- amorphous InGaZnO4, O atom (bonded to 1 In, 1 Ga and 1 Zn; 2.73 Å from the defect) at interstitial H (charge -1; as H on metal; nearest metals Zn at 1.6 Å, In at 2.0 Å, Zn at 2.5 Å, Zn at 2.5 Å and Ga at 3.0 Å): r2SCAN (remark: not checked against measurements; a learned potential made the glass; usually not the lowest form at this charge; without the cell's charged background, about 0.2 eV higher per unit of positive charge; with the core hole its sign may differ) initial-state O 1s binding-energy shift (relative to its element's mean in the defect-free film) -0.56 eV, initial-state O 1s binding-energy shift (relative to the same atom without the defect) -0.40 eV
- aqueous [MoOF(OH)2(H2O)2], distorted octahedral, doublet: B3LYP-D4/C-PCM with no outer waters O-H bond length of the most positive H 0.973 Å, zero-point energy 211.9 kJ/mol, coordination number of Mo 6
- Sb substituting for Si at the Σ5 (310)[001] symmetric tilt grain boundary in fluorite NiSi2, most stable site, one solute atom per 0.92 nm²: r2SCAN shortest Sb-Ni distance from the solute 2.50 Å, shortest Sb-Si distance from the solute 2.73 Å, Bader charge of the Sb solute 0.29 e, Voronoi volume of the Sb solute 18.2 Å³
- dissociation of adsorbed SiH2OC(CH3)(CHC(CH3)(O)) into acac* and SiH2* on Ir(211), acac: acetylacetonate: rev-vdW-DF2 (remark: not checked against measurements; a pose with a barely broken bond is lower) reaction energy (each species adsorbed separately) -0.15 eV
- W (Im-3m), free-standing 0.61 nm diameter [111] nanowire, 5 atoms per repeat: r2SCAN (remark: this method missed its lab check on elements' work functions) work function 4.30 eV
- ZrN (Fm-3m, cubic), substitutional Na impurity at the Zr site (Na_Zr), rich limits from the elemental reference phases or the onset of spontaneous vacancy formation, neglecting secondary compound phases: optB86b-vdW on r2SCAN geometries (remark: not checked against measurements) solution energy (Zr-rich, Na from bulk Na) 1.91 eV, solution energy (N-rich, Na from bulk Na) -0.91 eV
- gas-phase reaction GeCl3(NEt2) → GeCl3 + NEt2: r2SCAN-D4//PBE0-D3(BJ) (remark: not checked against measurements) bond dissociation enthalpy at 298 K 263.4 kJ/mol
- Sn + Xe system (two neutral atoms in free space), unrestricted formalism, lowest electronic state obtained: scalar-relativistic Hartree-Fock (remark: unlike r2SCAN's) net number of unpaired spins (0.7 Å apart) 4
- interstitial O2 molecule in a-InGaZnO of composition In:Ga:Zn = 3:1:1, void-adjacent site where it sits as triplet O2 in charge state 0, neither O bonded to a metal, E_F at the CBM, relative to O2 gas: HSE06 (relaxed in HSE06) (remark: a learned potential made the glass; not checked against measurements, and a related check on crystals missed; without dispersion; one site in one model) formation energy (charge 0) 1.08 eV, formation energy (charge -1) 0.36 eV, formation energy (charge -2) 0.22 eV
- La-substituted polar orthorhombic Hf0.5Zr0.5O2 with La on 6.25% of cation sites and 1.56% of the O sites vacant to compensate it, (111) film with ε_xx = ε_yy = +2% in the film plane, one Hf15Zr15La2O63 SQS supercell, homogeneous reversal via space group Pbcm, O atoms traversing the cation planes: PBEsol (remark: the same calculation in r2SCAN+rVV10 missed its lab check; real films switch at far lower fields) intrinsic coercive field from the path's steepest slope (forward) 17.8 MV/cm, intrinsic coercive field from the path's steepest slope (backward) 16.5 MV/cm
- otherwise H-covered Si(001)-2×1, band of the Ge-H stretch of GeH bonded to three Si (one mode per cell) at the reacting site before the step I* + H* → HI(g) (at facing atoms of two dimer rows (Si-I and Ge-H)), 2.4 nm² cell: PBEsol mean length of the stretching bonds 1.544 Å
- amorphous Al2O3 on amorphous InGaZn4O7, Zn atom (bonded to 3 O at 1.86 to 1.95 Å; 3.1 Å from the defect's centre; 1.6 Å into the amorphous InGaZn4O7 from the interface) at an O vacancy with 2 N in place of 2 O beside it (charge +3; spin moment 1 μB; 1.3 Å into the amorphous Al2O3 from the interface) in a stack: PBEsol ΔSCF on HSE06 geometries (remark: atoms' shifts narrowly missed their lab check; one small model of the interface; the mean of any spin-split line; includes a wider rearrangement of the stack; atoms move off their sites) core-level Zn 2p binding-energy shift (relative to the same atom without the defect) 0.90 eV